Calculated properties

HfNH (F-43m) by HSE06 -> lowest zone-center optical phonon frequency (negative if imaginary) 396.1 cm^-1
Li2RbSb (R-3m) by MACE-MPA-0+D3(BJ) (machine-learned potential) -> lowest zone-center optical phonon frequency (negative if imaginary) 47.25 cm^-1
K2CsCl3 (P-3m1) by N12 -> lowest zone-center optical phonon frequency (negative if imaginary) 50.44 cm^-1
SnHfScN (P-3m1) by PET-OMAD-S (machine-learned potential) -> lowest zone-center optical phonon frequency (negative if imaginary) 59.04 cm^-1
SnGeSi4 (Imm2) by GFN1-xTB (tight binding) -> lowest zone-center optical phonon frequency (negative if imaginary) 51.69 cm^-1
Sn3Cd2O8 (C2/m), pressure: 1.5 GPa by r²SCAN -> lowest zone-center optical phonon frequency (negative if imaginary) 100.7 cm^-1, mean high-frequency relative permittivity 3.960, orientationally averaged refractive index in the long-wavelength limit 1.990
Al3Ti6C2N (Cm) by HSE06 -> lowest zone-center optical phonon frequency (negative if imaginary) 175.0 cm^-1
TiWNbC3 (Cm) by PET-OMAD-S (machine-learned potential) -> lowest zone-center optical phonon frequency (negative if imaginary) 180.9 cm^-1
YNi3Cu2 (P6/mmm), +1.5% biaxial strain in the (0001) plane by r²SCAN -> lowest zone-center optical phonon frequency (negative if imaginary) 63.64 cm^-1
PdGeS4 (P2/m), pressure: 2 GPa by LDA -> lowest zone-center optical phonon frequency (negative if imaginary) 120.9 cm^-1
AgMgCsS2 (Cmme), biaxially strained by +3% in the (010) plane, cell otherwise fixed by PET-OMAD-S+D3(BJ) (machine-learned potential) -> lowest zone-center optical phonon frequency (negative if imaginary) 31.26 cm^-1
InBaLiSb2 (I-4m2) by GGA-PBEsol -> lowest zone-center optical phonon frequency (negative if imaginary) 60.63 cm^-1
Nb2S (P4/nmm) by rVV10 -> lowest zone-center optical phonon frequency (negative if imaginary) 69.47 cm^-1
CoNi2Ru2 (Immm) by r²SCAN -> lowest zone-center optical phonon frequency (negative if imaginary) 115.9 cm^-1
orthorhombic Ga2Se3 (Imm2) by r²SCAN -> lowest zone-center optical phonon frequency (negative if imaginary) 52.17 cm^-1, orientation-averaged phonon thermal conductivity at room temperature 7.650 W/m-K, orientation-averaged phonon thermal conductivity at room temperature for isotopically pure material 7.894 W/m-K; vs experimental value: Ga2Se3 (α, F-43m): thermal conductivity 0.51 W/(m K) (300 K)
Be2Si2PBi3 (C2) by PET-OMat-S (machine-learned potential) -> lowest zone-center optical phonon frequency (negative if imaginary) 64.47 cm^-1
SrCaS2 (R-3m) by GGA-PBEsol -> lowest zone-center optical phonon frequency (negative if imaginary) 131.0 cm^-1, mean high-frequency relative permittivity 5.051, α_V/3 (300 K) 13.31 ×10⁻⁶ K⁻¹, linear thermal expansion coefficient perpendicular to the c axis at room temperature 13.57 ×10⁻⁶ K⁻¹, c-axis coefficient of thermal expansion (CTE) at room temperature 12.79 ×10⁻⁶ K⁻¹, Gruneisen gamma at room temperature 1.440
In2Ag2SeS3 (C2), +1% (001) biaxial strain by SevenNet-l3i5 (machine-learned potential) -> lowest zone-center optical phonon frequency (negative if imaginary) 34.47 cm^-1
AlB2-type ZrB2 by LDA -> lowest zone-center optical phonon frequency (negative if imaginary) 468.4 cm^-1
Cs2GeCl5I (I4mm) by BEEF-vdW -> lowest zone-center optical phonon frequency (negative if imaginary) 35.37 cm^-1
CdMgSi2As4 (I-4), ε_[110] = -2.4%, uniaxial by GGA-PBEsol -> lowest zone-center optical phonon frequency (negative if imaginary) 53.45 cm^-1
SrGeSe2 (Cm) by PET-OMAD-S (machine-learned potential) -> lowest zone-center optical phonon frequency (negative if imaginary) -28.34 cm^-1
Pt2Al3 (P-3m1) by optB88-vdW -> lowest zone-center optical phonon frequency (negative if imaginary) 98.97 cm^-1
Li2RaGeSe4 (I-42m), +1.6% biaxial strain in the (001) plane, other dimensions held by GGA-PBEsol -> lowest zone-center optical phonon frequency (negative if imaginary) 53.37 cm^-1